First-principles data

Task: estimate the r²SCAN result for orthorhombic Ti₃TaNb₄ intermetallic in #71.
Answer: optical reflectivity R at 450 nm 50 %, optical reflectivity R at 550 nm 51 %, optical reflectivity R at 633 nm 56 % and optical reflectivity R at 650 nm 58 %

Q: What does r²SCAN give for tetragonal Rh₂Pt₉Cu intermetallic in #123?
A: The nearest-neighbour Pt–Cu distance is 2.73 Å, the NN Pt–Pt separation is 2.73 Å and the nearest-neighbour Rh–Pt distance is 2.74 Å.

Q: What does r2SCAN+rVV10 give for orthorhombic potassium cadmium plutonium telluride (KCdPuTe₃) in #63?
A: The heat of formation is -1.14 eV per atom.

Task: estimate the r²SCAN result for NaAlW2O8 in C2/c.
Answer: shear modulus 23.3 GPa, elastic modulus 59.5 GPa, Poisson's ratio (μ) 0.27, D_calc 5.40 g/cm³, incompressibility K 36.2 GPa and elastic anisotropy (universal index) 2.8

Task: estimate the r2SCAN shifted to the HSE06 gap result for monoclinic ordered Rb₀.₅Na₁.₅ZnSn in #6.
Answer: static refractive index n(0) 3.85, high-frequency dielectric constant 14.8, 589 nm refractive index 4.07, long-wavelength birefringence 1.074, optical anisotropy Δn (589 nm) 0.871 and E_onset (direct absorption, α = 1/μm) 0.53 eV

Task: estimate the r²SCAN result for Zr3Ti3GaSb2 in P-62m.
Answer: shear modulus 70.3 GPa, elastic modulus 177 GPa, Poisson's ratio (μ) 0.26, D_calc 6.77 g/cm³, incompressibility K 123 GPa and elastic anisotropy (universal index) 0.16

Q: What does HSE06 give for orthorhombic Eu₅(BO₃)₃Cl in #20?
A: The calculated direct band gap is 2.33 eV.

Task: estimate the r²SCAN result for orthorhombic titanium platinum carbide (Ti₆PtC₄) in #63.
Answer: σ_abs/V for a small spherical nanoparticle in water at λ = 400–700 nm 13 μm²/μm³ and σ_abs/V for a small spherical nanoparticle in water at λ = 700–1350 nm 6.0 μm²/μm³